Ni2Pd6Fe in Fmmm (+1.2% biaxial strain in the (001) plane) was studied in DFT (PBEsol), where its cell parameter a equals 3.867 Å, its unit-cell edge length b equals 11.15 Å, its unit-cell parameter c equals 11.28 Å, its ρ_calc equals 11.09 g/cm3, its mean nearest-neighbor separation equals 2.572 Å and its d_min(Pd–first shell) equals 2.569 Å.